Simulation summary

GGA-PBEsol run on β-Si₃N₄(0001) covered with NH₂ (6.0 nm⁻²) and NH (6.0 nm⁻²), band of the twist of NH2 bonded to Hf and Si (mixed with the rock of NH2 bonded to Hf and Si; 2 modes per cell) at the reacting site after the step N-H* + Hf(OMe)4 → N-Hf(OMe)3* + MeOH, 1.5 nm² cell (remark: not checked against measurements; the product may have lower forms) finished: infrared intensity I_⊥ (per cell, field perpendicular to the surface plane) = 23 km/mol
DD-PBE0 run on H at an interstitial site in amorphous In-Zn oxide (In:Zn = 1:1 at. ratio), mean over samples, Fermi level at the conduction band minimum, against ½H2 (remark: a learned potential made the glass; the activation energy is too high, to judge by measurements) finished: sum of the lowest formation energy and the long-range migration barrier, charge +1 = 0.17 eV
HSE run on interstitial H near the SiO₂/Si(111) interface, 2.0 Å into the amorphous SiO2 from interface 2, bonded to 1 O at charge +1, bonded to 1 H at charge -1 (remark: one site in one model; shallow levels aren't counted; the defect moves or rebonds away from this site) finished: stable charge state at the Si VBM = 1 e, equilibrium defect charge for the Fermi level at E_C of Si = -1 e
HSE run on cubic GaAs, oxygen-vacancy pair (O_{As}–V_{Ga}), charge -1, spin 1/2, about Cs symmetry, nucleus: As with 4 Ga at 2.45 to 2.47 Å, 4.16 Å from the atom with the most spin, mean of 2 alike, the higher in isotropic coupling's size of 2 such (remark: rough, as it's sensitive to the k-mesh) finished: ⁷⁵As nuclear quadrupole coupling constant = -6.38 MHz, asymmetry parameter η = 0.71
r2SCAN+rVV10 run on a single Cu adatom on one layer of pseudomorphic Ir on Ru(0001) (remark: the added element's arrangement is assumed) finished: d_min(adatom–Ir) at the saddle point of the lowest-energy hopping path = 2.43 Å, height above the topmost atom of the clean surface at the saddle point of the lowest-barrier hop = 1.98 Å, QTAIM (Bader) charge at the saddle point of the lowest-barrier hop = 0.29 e, absolute value of the Hirshfeld-projected spin moment on the adatom, easiest-hop TS = 0.00 Bohr magnetons
HSE06 ΔSCF on r2SCAN geometries run on a-InGaZnO₄ cooled at a rate of 270 × 10¹² K/s, metal atom (of those within 4 Å) whose 1s level changes most at an O vacancy (charge +2) (remark: not checked against measurements; a learned potential made the glass; without the cell's charged background, about 0.2 eV higher per unit of positive charge; most sites include a lasting rearrangement of the glass) finished: Ga 2p ⟨ΔE_b⟩ over 8 Ga sites (zero at the mean Ga binding energy of the film without defects) = 0.80 eV, lowest Ga 2p binding energy shift among 8 Ga sites with respect to the Ga average in the defect-free film = 0.34 eV, highest Ga 2p core-level shift among 8 Ga sites, relative to the mean Ga 2p binding energy of the defect-free film = 1.55 eV, Zn 2p ⟨ΔE_b⟩ over 11 Zn sites (zero at the mean Zn binding energy of the film without defects) = 0.51 eV, lowest Zn 2p binding energy shift among 11 Zn sites with respect to the Zn average in the defect-free film = -0.33 eV, highest Zn 2p core-level shift among 11 Zn sites, relative to the mean Zn 2p binding energy of the defect-free film = 0.93 eV
PBE0-D3(BJ)//ωB97X-D3(BJ) run on gas-phase dissociative ionization e⁻ + Nb(OMe) → Nb⁺ + OCH3 + 2 e⁻ (remark: not checked against measurements; an atom's spin-orbit lowering may be too small) finished: reaction threshold energy from thermochemistry at 0 K = 10.91 eV
one-shot HSE06 on r2SCAN+rVV10 orbitals and geometries run on a free-standing (001) film of 4 cation layers cut from polar orthorhombic (Pca21) HfO2, polar axis c, 1×2 cell, with 1 × (O²⁻ added on the positive face and O²⁻ taken off on the negative face) per 52 Å² cell, faces named by its polarization as cut (remark: not checked against measurements; the film left that phase as it relaxed, and what it became depends on the search) finished: surface excess energy per unit area relative to the parent crystal, averaged over both sides = 1.534 J/m^2, energy with respect to the bulk monoclinic (P21/c) phase = 698.9 meV per cation
PBE0-D3(BJ)//ωB97X-D3(BJ) run on gas-phase ion-pair formation e⁻ + GaCl2(dmp) → GaCl2⁻ + dmp⁺ (rearranged) + e⁻, dmp: 3-dimethylaminopropyl (remark: not checked against measurements) finished: reaction threshold energy from thermochemistry at 0 K = 6.09 eV
rev-vdW-DF2//r2SCAN+rVV10 run on initially bare TiN(100), after replacing 11.2 N per nm² by 2 O each, reaction N(surface) + 2 H2O(g) → 2 O(surface) + NH3(g) + 1/2 H2(g), 0.71 nm² cell (remark: not checked against measurements; a rebuilt layer, which a real surface needn't reach) finished: mean energy change of the reaction on going from zero to this coverage = -2.08 eV, average reaction energy from 8.4 per nm² to this coverage = -2.05 eV
HSE run on near-interface N dangling bond with three Ga back bonds for SiO₂ on polar-oriented Al₀.₂₅Ga₀.₇₅N, 1.1 Å into the Al0.25Ga0.75N from interface 2, the N face, (000-1), of Al0.25Ga0.75N against SiO2 (remark: one site in one model) finished: net spin polarization N↑ − N↓ in charge state 0 = 1 Bohr magnetons, nearest-neighbor distance of the N atom, to Ga, charge state 0 = 1.903 Å, intrinsic atomic orbital (IAO) partial charge of N in charge state 0 = -0.58 e, largest Hirshfeld-projected spin on any one atom, an N atom, charge state 0 = 0.74 Bohr magnetons
optB88-vdW//rev-vdW-DF2 run on adsorbed layer of C atoms on Si-terminated tetragonal MoSi₂(112), 1.24 nm² cell (remark: not checked against measurements; the surface itself rearranges; at best metastable in rev-vdW-DF2) finished: average formation energy per adsorbate at a coverage of 8.1 nm⁻², relative to gas-phase CH₄ and H₂ = 2.31 eV
r2SCAN+rVV10 run on isolated Pt atom on substrate-free 1H-WSe₂ single layer with a same-side Se vacancy pair on nearest-neighbour sites of the upper face (remark: this method missed its lab check; the path crosses beside the opening) finished: relative energy of the permeation transition state (reference: isolated atom) = -1.74 eV, energy change on moving one Pt atom from the bulk to the transition state for crossing the sheet = 4.37 eV, energy relative to an adatom on the pristine sheet at the transition state for passing through = 0.95 eV
r2SCAN+rVV10 run on Mo adatom (single) on Mo(110), top layer Mo_3Ir in composition (remark: the added element's arrangement is assumed) finished: d_min(adatom–Mo) at the saddle point of the lowest-energy hopping path = 2.25 Å, height above the topmost atom of the clean surface at the saddle point of the lowest-barrier hop = 1.75 Å, QTAIM (Bader) charge at the saddle point of the lowest-barrier hop = 0.06 e, absolute value of the Hirshfeld-projected spin moment on the adatom, easiest-hop TS = 0.00 Bohr magnetons
transition-state theory on rev-vdW-DF2//r2SCAN+rVV10 run on clean W(110), tetrakis(tert-butoxo)hafnium adsorbed on a full inhibitor layer of butylphosphonic acid (bound by BuPO3H2 → PC4H10O3* + ½ H2; 5.4 per nm²), less one molecule per cell,, 1.48 nm² cell, gas at 10 Pa (remark: not checked against measurements; the reference layer relaxed to a lower form; with estimated vibrations) finished: log10(equilibrium coverage) of the molecularly adsorbed species at 250 °C, as a fraction of sites and with reactions neglected = -11.3
transition-state theory on r2SCAN-D4//PBE0-D3(BJ) with Lindemann falloff run on gas-phase reaction SiH3OCH(CH2N(CH3)2)(CH3) → SiHOCH(CH2N(CH3)2)(CH3) + H2 (remark: the same calculation in ωB97M-V missed its lab check on main-group rates) finished: log10(k/s⁻¹) at 300 °C and 100 Pa N₂ = -8.6
r2SCAN+rVV10 run on (Sc, P)-codoped t-Hf₀.₅Zr₀.₅O₂ (P42/nmc) with dopants on 3.12% and 3.12% of cation sites, respectively, stress-free, one quasi-random Hf15Zr15ScPO64 cell finished: mean Z* of Sc = 4.03 e, mean Z* of Hf = 5.32 e, mean Z* of Zr = 5.37 e, mean Z* of P = 4.10 e, mean Z* of O = -2.63 e
PBEsol on HSE06 geometries run on zinc blende Si₀.₅Ge₀.₅, missing silicon atom (V_{Si}), an ordered alloy, charge +1, spin 1/2, about C3v symmetry (remark: sensitive to the k-mesh) finished: total spin-up minus spin-down population of the Ge atoms = 0.64 electrons, total spin-up minus spin-down population of the Si atoms = 0.36 electrons
ωB97M-V//ωB97X-D3(BJ) run on gaseous Ru(CO)4(PH3), name: tetracarbonyl(phosphine)ruthenium (remark: not checked against measurements; the ion is at best metastable) finished: EA (adiabatic) = 0.29 eV, vertical detachment energy (VDE) of the anion = 1.51 eV
r2SCAN ΔSCF on r2SCAN+rVV10 geometries run on (101) surface of α-cristobalite SiO₂ with a single-silanol density of 4.9 nm⁻², Al atom (bonded to 3 C, and to O of the surface) of intact adsorbed AlEt3, coverage 0.61 per nm² (remark: not checked against measurements) finished: ΔE_B(Al 2p3/2) vs. gas-phase Al(C2H5)3 (Al bonded to 3 C) = -1.37 eV, initial-state part of the Al 2p3/2 shift (relative to Al bonded to 3 C in gaseous AlEt3) = -0.64 eV, final-state (screening) part of the Al 2p3/2 shift (relative to Al bonded to 3 C in gaseous AlEt3) = -0.73 eV
PBEsol ΔSCF on r2SCAN+rVV10 geometries run on bare Si(100), with buckled dimers (p(2×2)), Si atom (bonded to H and 3 N) of intact adsorbed SiH(NMe2)3, coverage 0.85 per nm² (remark: its lab check passed, but had no case like this; at best metastable, as a reacted form is lower) finished: Si 2p3/2 core-level binding energy (CLBE, from the surface's pre-adsorption vacuum level, aligned to one measured peak) = 107.79 eV, ΔE_B(Si 2p3/2) relative to the substrate line = 3.45 eV
rev-vdW-DF2 run on CH3CCHC(CH3)O adsorbed on Al/Rh-terminated RhAl(110) finished: nearest surface Rh distance from adsorbate C = 2.08 Å, nearest surface Al distance from adsorbate C = 2.46 Å, nearest surface Al distance from adsorbate O = 1.86 Å, max. C-C bond length (adsorbate) = 1.53 Å, internal C-O bond length of the adsorbate = 1.29 Å
HSE06-D3(BJ)//r2SCAN+rVV10 run on amorphous Al2O3 with 7.2 OH per nm², reaction C4H12NSi* + H2O → C4H13NOSi + H* at a full inhibitor layer of bis(dimethylamino)dimethylsilane (bound by SiMe2(NMe2)2 + H* → SiC4H12N* + C2H7N; 1.8 per nm²), 1.11 nm² cell (remark: r2SCAN+rVV10 missed its lab check on layers' densities and losses; one patch of a glass that a learned potential made; the slab has a lower form) finished: reaction energy from the separated reactants to the adsorbed products = 0.46 eV, reaction energy including product desorption, relative to the separated reactants = 1.28 eV, reaction energy from the separated reactants to the separated products, with the surface annealed = 1.11 eV, byproduct desorption energy, E_des = 0.82 eV
r2SCAN on HSE06 geometries run on 4H-SiC in P63mc, O on C's site, 4H polytype, charge +1, spin 1/2, on the hexagonal site of C, about Cs symmetry, nucleus: Si with 3 C at 1.85 Å, with the most spin finished: Voronoi spin population of the atom = 0.445 electrons
r2SCAN + T-matrix and Boltzmann transport run on BN in F-43m, gallium substitutional on boron (Ga_{B}), neutral, 1e20 defects/cm³, 300 K, relaxation-time approximation (remark: this method missed its lab check) finished: ν at 50% cumulative κ_L = 11 THz, MFP below which phonons contribute 50% of the lattice thermal conductivity = 86 nm
r2SCAN+rVV10 run on bare rutile SnO2(110), top Sn atom (originally bonded to 5 O) carrying 3 OCH3 (the surface has 3 H on its O atoms), 1.29 nm² cell (remark: a state may be metastable; sensitive to the slab's thickness) finished: Bader charge on Sn = 2.51 e, total Bader charge of the ligands = -1.87 e, outward displacement Δz of the tin atom = 1.79 Å, length of the shortest bond between Sn and a surface atom = 2.09 Å, number of unbroken bonds between the Sn atom and the surface = 3
HSE06-D3(BJ)//r2SCAN+rVV10 run on bare m-ZrO₂(-111), reaction MoO2Cl2 → MoO2Cl* + Cl* (dissociative adsorption), 1.33 nm² cell (remark: not checked against measurements) finished: adsorption energy prior to reaction, negative for binding = -3.11 eV, reaction energy relative to the separated reactants = -3.09 eV, energy of reaction from isolated reactants to product, at the best site identified = -3.23 eV
PBEsol on r2SCAN geometries run on NiSi in Pnma, tin diffusion via vacancies, on Si's site, paired with a vacancy of Si, axes b < a < c, rich limits set by the pure elements or spontaneous vacancies, ignoring other compounds (remark: the same calculation in r2SCAN missed its lab check; an upper bound; diffusion in real samples may be far faster) finished: E_a for diffusion, equilibrium c_v, Ni-rich = 2.16 eV, E_a for diffusion, equilibrium c_v, Si-rich = 3.34 eV
HSE06-D3(BJ)//r2SCAN+rVV10 run on H-terminated Ge(100)-(2×1) (one H per dimer atom), etch step (*Ge)2(*GeH)GeF + HF(g) → (*Ge)2GeF2 + *GeH2 (HF breaking the Ge-Ge dimer bond), 1.28 nm² cell (remark: not checked against measurements) finished: pre-reaction adsorption energy (negative = favorable) = -0.42 eV, reaction energy from separated reactants to product = -0.50 eV
r2SCAN+rVV10 run on Fe_W+V_S defect complex in free-standing 2H-WS₂ single layer (remark: not checked against measurements) finished: formation energy when neutral (from bcc Fe, bcc W and α-S) = 5.11 eV
r2SCAN+rVV10 run on glassy HfOF₂, reaction HfCl4* → Hf vacancy + HfCl4(g) at a top Hf atom (originally bonded to 6 F), 1.39 nm² cell (remark: not checked against measurements; a state may be metastable; one site of one small amorphous model) finished: energy to desorb the etch product = 2.40 eV
ωB97M-V//ωB97X-D3(BJ) run on gaseous Ru(OH)4, name: tetrahydroxoruthenium finished: contribution of ruthenium 4d atomic orbitals to the molecular orbital holding the excess electron in the relaxed anion = 76 %, contribution of ruthenium 5s atomic orbitals to the molecular orbital holding the excess electron in the relaxed anion = 15 %, contribution of oxygen 2p atomic orbitals to the molecular orbital holding the excess electron in the relaxed anion = 8 %, root-mean-square radius of the excess electron's orbital at the optimized anion geometry = 1.3 Å